Task: estimate the transition-state theory on r2SCAN+rVV10 result for a single Cu adatom on one layer of pseudomorphic Zn on Cu(100) (remark: not checked against measurements; the added element's arrangement is assumed; the prefactor is assumed, and may be tenfold off).
Answer: exchange rate per path with a surface atom at 25 °C 2.1e+09 s⁻¹, exchange rate per path with a surface atom at 100 °C 9.1e+09 s⁻¹, exchange rate per path with a surface atom at 250 °C 5e+10 s⁻¹ and exchange rate per path with a surface atom at 400 °C 1.3e+11 s⁻¹

Q: What does transition-state theory on RPBE with r2SCAN+rVV10's prefactor give for an isolated Mo adatom on W(110) with 25% Si in the top layer (remark: not checked against measurements; the added element's arrangement is assumed; the prefactor is assumed, and may be tenfold off)?
A: The exchange rate per path with a surface atom at 25 °C is 1800 s⁻¹, the exchange rate per path with a surface atom at 100 °C is 140000 s⁻¹, the exchange rate per path with a surface atom at 250 °C is 2e+07 s⁻¹ and the exchange rate per path with a surface atom at 400 °C is 3.2e+08 s⁻¹.